PET-OMat-S (machine-learned potential) gives the point defect V_Al^{0} in trigonal Sc3CoAl3Sn2 (P31m, trigonal) (vs. pure elements, 27 atoms/cell) a ΔE_f of 1.93 eV. PBEsol predicts that the point defect Sn_Se^{0} (7-fold site) in monoclinic Cs2SrSn2Se4 (C2/m, monoclinic) (vs. pure elements, 27 atoms/cell) has a ΔE_f of 3.36 eV.